Computed values

## amorphous InGaZnO4 cooled from the melt at 270 K/ps, O atom (neighbours In at 2.09 Å (which has 3 O), In at 2.20 Å (5 O), In at 2.30 Å (6 O); 3.23 Å from the defect) at an O vacancy (charge 0; the missing O was bonded to 3 In and 1 Ga; nearest metals In at 1.5 Å, In at 2.1 Å, In at 2.4 Å, Ga at 2.8 Å and In at 3.7 Å)
DFT (r2SCAN) results
remark: such values missed their lab check; a learned potential made the glass
nuclear quadrupole coupling constant C_Q of ¹⁷O: 4.59 MHz
EFG asymmetry parameter η: 0.82